Calculations on CdBaO₂ in No. 62 with HSE yield a calculated minimum direct energy gap of 2.37 eV. Calculations on Ir₂PaYGe₄ in No. 71 with r²SCAN yield a heat of formation of -0.80 eV per atom.